Computed values

Q: What does HSE06 hybrid DFT give for the Li-Ag-Al compound LiAg2Al [Fm-3m, no. 225] (in the unit cell of YAg2Al)?
A: The mean density of states in a window of roughly ±0.2 eV centred on EF is 0.285 states/eV per atom and the mean Fermi speed is 12.65 10⁵ m/s.

Q: What does vdW-DF3-opt1 give for Mg2ScZrAu2Cu2 [P-4m2]?
A: The mean density of states in a window of roughly ±0.2 eV centred on EF is 0.607 states/eV per atom.